Computed values

Calculations on bare zinc-blende ZnS(110) with HSE06//r²SCAN+rVV10 (remark: a thin slab's edges, which may be those of its other face) yield a valence-band maximum (VBM) referenced to the vacuum level of -6.73 eV and a conduction band minimum relative to the vacuum level of -3.11 eV.